Simulation summary

* cubic RuCuP (space group F-43m, #216): optB88-vdW average DOS within approximately ±0.2 eV of the Fermi level 0.525 states/eV per atom, ⟨v_F⟩ 5.903 10⁵ m/s
* tetragonal VW3 (space group P4/mmm, #123): r2SCAN meta-GGA average DOS within approximately ±0.2 eV of the Fermi level 0.357 states/eV per atom, ⟨v_F⟩ 7.244 10⁵ m/s, isotropically averaged Drude plasma energy 6.465 eV, intraband plasma energy for polarisation parallel to the basal plane 6.398 eV, intraband plasma frequency ω_p (E ∥ c) 6.597 eV, ρ × λ (directional average) 10.56 10⁻¹⁶ Ω m²
* BeCd3Te4 (space group I-42m): HSE06 hybrid DFT ΔE_f -0.54 eV per atom
* trigonal Y3Sc2GaN6 (space group P3m1, #156): r2SCAN meta-GGA effective mass of electrons 0.30 m0
* monoclinic NbMnTe4 (space group P2/m, #10), in the IrMnTe4 lattice: DFT-LDA average DOS within approximately ±0.2 eV of the Fermi level 0.829 states/eV per atom, spin polarization ratio near the Fermi energy -13.08 %, maximum spin magnetic moment on a single atom 3.158 μ_B
* rhombohedral Ge3C (space group R-3m, #166): DFT (PBEsol) lowest Γ-point phonon frequency excluding acoustic modes (imaginary reported as negative) 49.09 cm-1
* tetragonal Ti6Al2C (space group P4/mmm, #123): optPBE-vdW volume per atom 15.6 Å^3/atom
* orthorhombic ReVB2 (space group Amm2, #38): DFT (PBEsol) average DOS within approximately ±0.2 eV of the Fermi level 0.498 states/eV per atom, ⟨v_F⟩ 4.781 10⁵ m/s, modulus of rigidity (Hill average) 215.3 GPa, E_VRH 533.6 GPa, Poisson's ratio (Voigt–Reuss–Hill average) 0.239, isotropic aggregate V_P 7.375 km s⁻¹
* hexagonal Mg2SrBr6 (space group P-62m, #189): LAK computed minimum direct band gap 3.199 eV
* BaPbHf2O6 (space group Cm): MACE-MPA-0+D3(BJ) (machine-learned potential) highest Γ-point phonon frequency of the simulation cell 609.1 cm-1
* tetragonal ordered BeSn0.5Ge0.5As2 (space group I-4, #82), (001) in-plane biaxial strain of +2%, no out-of-plane cell relaxation: r2SCAN meta-GGA strain energy per atom 8.550 meV atom⁻¹, average in-plane stress (tensile positive) 3.116 GPa
* rhombohedral Na2SiTeO6 (space group R3, #146): r2SCAN meta-GGA ε_s 7.3
* trigonal In2Bi2Se5 (space group P-3m1, #164), ε_biax = -4.5% in the (0001) plane: DFT-LDA strain energy per atom 26.65 meV atom⁻¹, average in-plane stress (tensile positive) -3.195 GPa
* wolframite-type ScTaO4 (space group P2/c, #13): HSE12s+SOC volume per atom 11.5 Å^3/atom
* NaCl-type GaTe, +6.75% [001]/[110] shear strain: DFT-LDA average DOS within approximately ±0.2 eV of the Fermi level 0.388 states/eV per atom, ⟨v_F⟩ 11.40 10⁵ m/s, σ_shear 1.604 GPa
* IrRhSn4 (space group P4/mmm): HSEsol+SOC average DOS within approximately ±0.2 eV of the Fermi level 0.313 states/eV per atom
* monoclinic TiSiN2O (space group Cc, #9): DFT (PBEsol) volume per atom 14.1 Å^3/atom
* hexagonal VCrIr3Mn3 (space group P-6m2, #187), [11-20] axis strained uniaxially by -1%: HSE06 hybrid DFT computed energy band gap 0.00 eV
* rhombohedral InAlS3 (space group R3m, #160): PET-OMat-S+D3(BJ) (machine-learned potential) modulus of rigidity (Hill average) 21.12 GPa, E_VRH 54.65 GPa, C11 110.9 GPa, C12 38.86 GPa, C13 23.27 GPa, C33 47.04 GPa
* Cd2Zn5Te7 (space group R3m): vdW-DF computed energy band gap 1.01 eV
* monoclinic V4Rh (space group C2/m, #12): DFT (PBEsol) (remark: without LO-TO splitting) ω_max(Γ) 302 cm-1
* tetragonal CaNi2Ge2 (space group I4/mmm, #139): r2SCAN meta-GGA average DOS within approximately ±0.2 eV of the Fermi level 0.591 states/eV per atom, isotropically averaged Drude plasma energy 5.338 eV, intraband plasma energy for polarisation parallel to the basal plane 5.364 eV, intraband plasma frequency ω_p (E ∥ c) 5.287 eV, ρ × λ (directional average) 9.745 10⁻¹⁶ Ω m², (ρλ)_ab 9.002 10⁻¹⁶ Ω m²
* monoclinic Ni4AgSb (space group C2/m, #12): r2SCAN meta-GGA lowest Γ-point phonon frequency excluding acoustic modes (imaginary reported as negative) 40.27 cm-1
* Al2B3N5 (space group Imm2), at 6 GPa: DFT-LDA computed energy band gap 3.04 eV
* AuBiW2O8 (space group P-1): HSE06 hybrid DFT computed energy band gap 3.00 eV
* trigonal RbZnScBr6 (space group P312, #149): HSE06 hybrid DFT computed minimum direct band gap 4.241 eV, modulus of rigidity (Hill average) 6.08 GPa, E_VRH 16.02 GPa, C11 32.61 GPa, C12 14.81 GPa, C13 9.17 GPa
* orthorhombic TiNb2RuN4 (space group Pmm2, #25): DFT (PBEsol) average DOS within approximately ±0.2 eV of the Fermi level 0.370 states/eV per atom
* monoclinic Sr2Ag3In (space group Cm, #8): SG4 average DOS within approximately ±0.2 eV of the Fermi level 0.594 states/eV per atom
* hexagonal BaAg2Ga3 (space group P6/mmm, #191): PET-OMat-S (machine-learned potential) (remark: without LO-TO splitting) ω_max(Γ) 172 cm-1
* tetragonal PbGe7 (space group P-4m2, #115): r2SCAN meta-GGA lowest Γ-point phonon frequency excluding acoustic modes (imaginary reported as negative) 39.29 cm-1
* WNi3In2 (space group P4/mmm): HSE06 hybrid DFT computed energy band gap 0.00 eV
* trigonal In2Ga2NSb3 (space group P3m1, #156): r2SCAN meta-GGA volume per atom 27.4 Å^3/atom